DFT results

With PBEsol, we obtain for a (010)-oriented film of NiCoSi₂ (thickness: approx. 12 Å, indexing: ordered cell, substitution: Ru for outermost Co) a density of states within about 0.2 eV of the Fermi energy of 0.376 states/eV per atom.
With HSE06, we obtain for an ultrathin sheet of SnZrSeS₃ (remark: doubtful: so small a gap may close between the k-points) a computed band gap of 0.1 eV.
Calculations on the (11-20) surface of Cd2MgSeTe2 (space group P3m1) (9.1 Å film) with PBE yield an ionization potential (IP) of 5.6 eV.
With r2SCAN, we obtain for the (100) facet of VTiSi₂ (space group #71) (6.8 Å thick film) (remark: doubtful: it includes the strain energy of another functional's geometry) a γ_surf of 1.9 J/m^2.